First-principles data

| crystal | symmetry | system | method | remark | result |
|---|---|---|---|---|---|
| Os | P6₃/mmc | substrate-free layer, 0.22 nm thick, parallel to the (0001) plane, 1 atomic layer, 300 K, current along [1-100] | PBEsol on rescaled r2SCAN geometries | not checked against measurements; the relaxation wasn't fully converged; functionals differ widely on its moments | G_ball/W 11.0 G₀/nm; G_ballistic/A 3.97 ×10¹⁵ S/m²; specific ballistic conductance (G/A) divided by its bulk value 3.50; σ/σ_bulk (same constant τ) 3.72; majority-spin fraction of the ballistic conductance 45 % |
| nickel silicide (NiSi) | Pnma | substrate-free layer, 1.28 nm thick, parallel to the (100) plane, 20 atomic layers, both faces Si-terminated and cut 0.87 Å above the next Ni layer, 300 K, current along [001] | r²SCAN | not checked against measurements | G_ball/W 6.30 G₀/nm; G_ballistic/A 0.382 ×10¹⁵ S/m²; specific ballistic conductance (G/A) divided by its bulk value 0.760; σ/σ_bulk (same constant τ) 0.398 |
| Co | P6₃/mmc | substrate-free layer, 0.4 nm thick, parallel to the (0001) plane, 2 atomic layers, 300 K, current along [11-20] | PBEsol | not checked against measurements | G_ball/W 6.62 G₀/nm; G_ballistic/A 1.29 ×10¹⁵ S/m²; specific ballistic conductance (G/A) divided by its bulk value 1.16; σ/σ_bulk (same constant τ) 1.31; majority-spin fraction of the ballistic conductance 45 % |
| Rh | Fm-3m | substrate-free layer, 0.66 nm thick, parallel to the (111) plane, 3 atomic layers, with 8 F atoms/nm² adsorbed in an ordered layer on the top face, 300 K, current along [10-1] | PBEsol on rescaled r2SCAN geometries | not checked against measurements | ballistic-limit G/W (chemical potential shift Δμ = -0.2 eV) 14.5 G₀/nm; ballistic-limit G/W (chemical potential shift Δμ = -0.1 eV) 14.9 G₀/nm; ballistic-limit G/W (chemical potential shift Δμ = +0.1 eV) 12.8 G₀/nm; ballistic-limit G/W (chemical potential shift Δμ = +0.2 eV) 13.6 G₀/nm |
| tantalum phosphide (TaP) | I4₁md | substrate-free layer, 1.71 nm thick, parallel to the (001) plane, 12 atomic layers, unlike faces with the top one Ta-terminated, 300 K, current along the more conductive in-plane <100> axis | PBEsol on rescaled r2SCAN geometries | not checked against measurements; functionals differ widely on its moments | ballistic-limit G/W (chemical potential shift Δμ = -0.2 eV) 12.1 G₀/nm; ballistic-limit G/W (chemical potential shift Δμ = -0.1 eV) 12.7 G₀/nm; ballistic-limit G/W (chemical potential shift Δμ = +0.1 eV) 9.20 G₀/nm; ballistic-limit G/W (chemical potential shift Δμ = +0.2 eV) 7.41 G₀/nm |
| molybdenum silicide (MoSi₂) | I4/mmm | substrate-free layer, 3.13 nm thick, parallel to the (001) plane, 24 atomic layers, both faces Si-terminated and cut 1.29 Å above the next Mo layer, 300 K, current along [010] | RPBE on rescaled r2SCAN geometries | not checked against measurements | ballistic-limit G/W (chemical potential shift Δμ = -0.2 eV) 8.30 G₀/nm; ballistic-limit G/W (chemical potential shift Δμ = -0.1 eV) 6.41 G₀/nm; ballistic-limit G/W (chemical potential shift Δμ = +0.1 eV) 7.60 G₀/nm; ballistic-limit G/W (chemical potential shift Δμ = +0.2 eV) 8.39 G₀/nm |
| intermetallic RuAl | Pm-3m | substrate-free layer, 3.13 nm thick, parallel to the (100) plane, 21 atomic layers, both faces Al-terminated, 300 K, current along [011] | RPBE on rescaled r2SCAN geometries | not checked against measurements | G_ball/W 45.3 G₀/nm; G_ballistic/A 1.11 ×10¹⁵ S/m²; specific ballistic conductance (G/A) divided by its bulk value 0.833; σ/σ_bulk (same constant τ) 0.833 |
| tungsten carbide (WC) | P-6m2 | substrate-free layer, 0.99 nm thick, parallel to the (0001) plane, 7 atomic layers, both faces W-terminated, 300 K, current along [11-20] | PBEsol on rescaled r2SCAN geometries | not checked against measurements | G_ball/W 6.62 G₀/nm; G_ballistic/A 0.519 ×10¹⁵ S/m²; specific ballistic conductance (G/A) divided by its bulk value 1.71; σ/σ_bulk (same constant τ) 1.73 |
| Cu | Fm-3m | substrate-free layer, 1.86 nm thick, parallel to the (111) plane, 9 atomic layers, with 9 F atoms/nm² adsorbed in an ordered layer on the top face, 300 K, current along [10-1] | r²SCAN | not checked against measurements | G_ball/W 21.0 G₀/nm; G_ballistic/A 0.878 ×10¹⁵ S/m²; specific ballistic conductance (G/A) divided by its bulk value 0.747; σ/σ_bulk (same constant τ) 0.584; ballistic conductance normalized to the clean-film value in the same crystallographic direction 0.740 |
| Au | Fm-3m | substrate-free layer, 0.95 nm thick, parallel to the (111) plane, 4 atomic layers, 300 K, current along [1-21] | RPBE on rescaled r2SCAN geometries | not checked against measurements | G_ball/W 10.6 G₀/nm; G_ballistic/A 0.850 ×10¹⁵ S/m²; specific ballistic conductance (G/A) divided by its bulk value 1.02; σ/σ_bulk (same constant τ) 1.03 |
| PtSi | Pnma | free-standing 0.84 nm thick (100) film, 12 atomic layers, both faces Si-terminated and cut 0.96 Å above the next Pt layer, 300 K, current along [001] | PBEsol on rescaled r2SCAN geometries | not checked against measurements | ballistic-limit G/W (chemical potential shift Δμ = -0.2 eV) 3.84 G₀/nm; ballistic-limit G/W (chemical potential shift Δμ = -0.1 eV) 3.92 G₀/nm; ballistic-limit G/W (chemical potential shift Δμ = +0.1 eV) 3.85 G₀/nm; ballistic-limit G/W (chemical potential shift Δμ = +0.2 eV) 4.69 G₀/nm |
| intermetallic CuAl₂ | I4/mcm | substrate-free layer, 1.84 nm thick, parallel to the (110) plane, 17 atomic layers, both faces Al-terminated and cut 1.35 Å above the next Al layer, with 4.9 F atoms/nm² adsorbed in an ordered layer on the top face, 300 K, current along [1-1-1] | RPBE on rescaled r2SCAN geometries | not checked against measurements | G_ball/W 15.3 G₀/nm; G_ballistic/A 0.634 ×10¹⁵ S/m²; specific ballistic conductance (G/A) divided by its bulk value 0.653; σ/σ_bulk (same constant τ) 0.451; ballistic conductance normalized to the clean-film value in the same crystallographic direction 0.787 |
| Al | Fm-3m | free-standing 2.99 nm thick (111) film, 13 atomic layers, 300 K, current along [10-1] | PBEsol on rescaled r2SCAN geometries | not checked against measurements | G_ball/W 44.4 G₀/nm; G_ballistic/A 1.14 ×10¹⁵ S/m²; specific ballistic conductance (G/A) divided by its bulk value 0.783; σ/σ_bulk (same constant τ) 0.666 |
| niobium phosphide (NbP) | I4₁md | substrate-free layer, 0.44 nm thick, parallel to the (112) plane, 4 atomic layers, unlike faces with the top one Nb-terminated, 300 K, current along [11-1] | PBEsol on rescaled r2SCAN geometries | not checked against measurements; very sensitive to the Fermi level | ballistic-limit G/W (chemical potential shift Δμ = -0.2 eV) 3.71 G₀/nm; ballistic-limit G/W (chemical potential shift Δμ = -0.1 eV) 1.56 G₀/nm; ballistic-limit G/W (chemical potential shift Δμ = +0.1 eV) 1.52 G₀/nm; ballistic-limit G/W (chemical potential shift Δμ = +0.2 eV) 2.77 G₀/nm |
| vanadium silicide (VSi₂) | P6₂22 | substrate-free layer, 0.35 nm thick, parallel to the (10-10) plane, 5 atomic layers, both faces Si-terminated and cut 0.64 Å above the next Si layer, 300 K, current along [1-210] | r²SCAN | not checked against measurements; magnetic here, unlike the bulk, perhaps spuriously; functionals differ widely on its moments | ballistic-limit G/W (chemical potential shift Δμ = -0.2 eV) 3.10 G₀/nm; ballistic-limit G/W (chemical potential shift Δμ = -0.1 eV) 2.85 G₀/nm; ballistic-limit G/W (chemical potential shift Δμ = +0.1 eV) 2.66 G₀/nm; ballistic-limit G/W (chemical potential shift Δμ = +0.2 eV) 2.77 G₀/nm |
| Mo | Im-3m | substrate-free layer, 0.73 nm thick, parallel to the (111) plane, 8 atomic layers, 300 K, current along [1-21] | r²SCAN | not checked against measurements | ballistic-limit G/W (chemical potential shift Δμ = -0.2 eV) 7.23 G₀/nm; ballistic-limit G/W (chemical potential shift Δμ = -0.1 eV) 7.05 G₀/nm; ballistic-limit G/W (chemical potential shift Δμ = +0.1 eV) 4.92 G₀/nm; ballistic-limit G/W (chemical potential shift Δμ = +0.2 eV) 4.54 G₀/nm |
| Ir | Fm-3m | substrate-free layer, 3.11 nm thick, parallel to the (111) plane, 14 atomic layers, with 7.8 H atoms/nm² adsorbed in an ordered layer on the top face, 300 K, current along [10-1] | RPBE on rescaled r2SCAN geometries | not checked against measurements | ballistic-limit G/W (chemical potential shift Δμ = -0.2 eV) 58.3 G₀/nm; ballistic-limit G/W (chemical potential shift Δμ = -0.1 eV) 58.1 G₀/nm; ballistic-limit G/W (chemical potential shift Δμ = +0.1 eV) 59.3 G₀/nm; ballistic-limit G/W (chemical potential shift Δμ = +0.2 eV) 58.0 G₀/nm |
| ruthenium silicide (Ru₂Si) | Pnma | substrate-free layer, 0.4 nm thick, parallel to the (010) plane, 2 atomic layers, 300 K, current along [001] | r²SCAN | not checked against measurements; very sensitive to the Fermi level | ballistic-limit G/W (chemical potential shift Δμ = -0.2 eV) 2.97 G₀/nm; ballistic-limit G/W (chemical potential shift Δμ = -0.1 eV) 2.22 G₀/nm; ballistic-limit G/W (chemical potential shift Δμ = +0.1 eV) 2.81 G₀/nm; ballistic-limit G/W (chemical potential shift Δμ = +0.2 eV) 4.16 G₀/nm |
| iridium silicide (IrSi) | Pnma | substrate-free layer, 0.55 nm thick, parallel to the (100) plane, 6 atomic layers, both faces Si-terminated and cut 1.00 Å above the next Ir layer, 300 K, current along [010] | r²SCAN | not checked against measurements | ballistic-limit G/W (chemical potential shift Δμ = -0.2 eV) 5.69 G₀/nm; ballistic-limit G/W (chemical potential shift Δμ = -0.1 eV) 4.96 G₀/nm; ballistic-limit G/W (chemical potential shift Δμ = +0.1 eV) 2.14 G₀/nm; ballistic-limit G/W (chemical potential shift Δμ = +0.2 eV) 2.96 G₀/nm |
| titanium silicide (TiSi) | Pnma | substrate-free layer, 0.5 nm thick, parallel to the (001) plane, 8 atomic layers, both faces Si/Ti-terminated and cut 1.13 Å above the next Si/Ti layer, 300 K, current along [100] | RPBE on rescaled r2SCAN geometries | not checked against measurements | G_ball/W 2.57 G₀/nm; G_ballistic/A 0.394 ×10¹⁵ S/m²; specific ballistic conductance (G/A) divided by its bulk value 1.62; σ/σ_bulk (same constant τ) 1.36 |
| intermetallic IrAl | Pm-3m | substrate-free layer, 0.64 nm thick, parallel to the (110) plane, 3 atomic layers, with 7.9 Cl atoms/nm² adsorbed in an ordered layer on the top face, 300 K, current along [001] | r²SCAN | not checked against measurements; the adsorbed atoms are so close that they probably repel and overlap | ballistic-limit G/W (chemical potential shift Δμ = -0.2 eV) 7.44 G₀/nm; ballistic-limit G/W (chemical potential shift Δμ = -0.1 eV) 7.74 G₀/nm; ballistic-limit G/W (chemical potential shift Δμ = +0.1 eV) 6.44 G₀/nm; ballistic-limit G/W (chemical potential shift Δμ = +0.2 eV) 6.19 G₀/nm |
| Mo3Al | Pm-3n | free-standing 0.46 nm thick (111) film, 7 atomic layers, both faces Al-terminated, 300 K, current along [1-21] | PBEsol on rescaled r2SCAN geometries | not checked against measurements | G_ball/W 2.56 G₀/nm; G_ballistic/A 0.430 ×10¹⁵ S/m²; specific ballistic conductance (G/A) divided by its bulk value 0.850; σ/σ_bulk (same constant τ) 0.319 |
| intermetallic RhAl | Pm-3m | substrate-free layer, 0.21 nm thick, parallel to the (110) plane, 1 atomic layer, 300 K, current along [1-10] | PBEsol on rescaled r2SCAN geometries | not checked against measurements | G_ball/W 3.43 G₀/nm; G_ballistic/A 1.27 ×10¹⁵ S/m²; specific ballistic conductance (G/A) divided by its bulk value 2.99; σ/σ_bulk (same constant τ) 2.60; majority-spin fraction of the ballistic conductance 48 % |
| cobalt silicide (CoSi₂) | Fm-3m | substrate-free layer, 0.82 nm thick, parallel to the (111) plane, 8 atomic layers, both faces Si-terminated and cut 1.53 Å above the next Si layer, 300 K, current along [1-21] | RPBE on rescaled r2SCAN geometries | not checked against measurements | G_ball/W 6.50 G₀/nm; G_ballistic/A 0.607 ×10¹⁵ S/m²; specific ballistic conductance (G/A) divided by its bulk value 0.761; σ/σ_bulk (same constant τ) 0.668 |
| Nb | Im-3m | substrate-free layer, 1.15 nm thick, parallel to the (111) plane, 12 atomic layers, 300 K, current along [1-21] | PBEsol + non-self-consistent spin-orbit coupling on rescaled r2SCAN geometries | not checked against measurements; functionals differ widely on its moments | G_ball/W 8.04 G₀/nm; G_ballistic/A 0.548 ×10¹⁵ S/m²; specific ballistic conductance (G/A) divided by its bulk value 0.285; σ/σ_bulk (same constant τ) 0.109 |
| Pt | Fm-3m | substrate-free layer, 0.23 nm thick, parallel to the (111) plane, 1 atomic layer, 300 K, current along [10-1] | PBEsol + non-self-consistent spin-orbit coupling | not checked against measurements | G_ball/W 6.55 G₀/nm; G_ballistic/A 2.24 ×10¹⁵ S/m²; specific ballistic conductance (G/A) divided by its bulk value 1.27; σ/σ_bulk (same constant τ) 1.16 |
| molybdenum phosphide (MoP) | P-6m2 | substrate-free layer, 3.02 nm thick, parallel to the (0001) plane, 19 atomic layers, both faces P-terminated, 300 K, current along [11-20] | RPBE on rescaled r2SCAN geometries | not checked against measurements | ballistic-limit G/W (chemical potential shift Δμ = -0.2 eV) 20.1 G₀/nm; ballistic-limit G/W (chemical potential shift Δμ = -0.1 eV) 20.2 G₀/nm; ballistic-limit G/W (chemical potential shift Δμ = +0.1 eV) 23.3 G₀/nm; ballistic-limit G/W (chemical potential shift Δμ = +0.2 eV) 21.9 G₀/nm |
| PtAl | P213 | free-standing 0.34 nm thick (110) film, 6 atomic layers, both faces Al-terminated and cut 0.65 Å above the next Al/Pt layer, 300 K, current along [1-10] | PBEsol on rescaled r2SCAN geometries | not checked against measurements | G_ball/W 2.36 G₀/nm; G_ballistic/A 0.530 ×10¹⁵ S/m²; specific ballistic conductance (G/A) divided by its bulk value 2.62; σ/σ_bulk (same constant τ) 2.04 |
| NbAs | I41md | free-standing 0.59 nm thick (001) film, 4 atomic layers, unlike faces with the top one Nb-terminated, with 8.3 H atoms/nm² adsorbed in an ordered layer on the top face, 300 K, current along the less conductive in-plane <100> axis | PBEsol on rescaled r2SCAN geometries | not checked against measurements; functionals differ widely on its moments | G_ball/W 2.98 G₀/nm; G_ballistic/A 0.395 ×10¹⁵ S/m²; specific ballistic conductance (G/A) divided by its bulk value 7.27; σ/σ_bulk (same constant τ) 3.03; ballistic conductance normalized to the clean-film value in the same crystallographic direction 0.630 |
| ZrN | Fm-3m | free-standing 1.15 nm thick (100) film, 5 atomic layers, 300 K, current along [011] | r²SCAN | not checked against measurements | G_ball/W 14.9 G₀/nm; G_ballistic/A 1.01 ×10¹⁵ S/m²; specific ballistic conductance (G/A) divided by its bulk value 0.892; σ/σ_bulk (same constant τ) 0.790 |
| intermetallic TiAl | P4/mmm | substrate-free layer, 0.92 nm thick, parallel to the (111) plane, indices of the four-atom cell, 4 atomic layers, 300 K, current along [1-10] | PBEsol on rescaled r2SCAN geometries | not checked against measurements; functionals differ widely on its moments | ballistic-limit G/W (chemical potential shift Δμ = -0.2 eV) 8.65 G₀/nm; ballistic-limit G/W (chemical potential shift Δμ = -0.1 eV) 8.45 G₀/nm; ballistic-limit G/W (chemical potential shift Δμ = +0.1 eV) 7.02 G₀/nm; ballistic-limit G/W (chemical potential shift Δμ = +0.2 eV) 6.94 G₀/nm |
| titanium silicide (TiSi₂) | Fddd | substrate-free layer, 2.34 nm thick, parallel to the (001) plane, with a the shortest axis and c the longest, 11 atomic layers, 300 K, current along [100] | PBEsol on rescaled r2SCAN geometries | not checked against measurements | G_ball/W 15.3 G₀/nm; G_ballistic/A 0.509 ×10¹⁵ S/m²; specific ballistic conductance (G/A) divided by its bulk value 0.756; σ/σ_bulk (same constant τ) 0.558 |